monoclinic ClPaSe2 (P2_1/m, No. 11) was studied in optB86b-vdW, where its magnetic moment equals 0.00 μ_B/atom.
monoclinic InKS4Y2 (C2/m, No. 12) was studied in HSEsol, where its magnetic moment equals 0.00 μ_B/atom.
Within r2SCAN, Ba2ErNbO6 (Fm-3m) (remark: 4f moments left out) is found to have a magnetic moment of 0.00 μ_B/atom.
Within r2SCAN, orthorhombic HfIr2NbSi2 (Pmn2_1, No. 31) is found to have a magnetic moment of 0.00 μ_B/atom.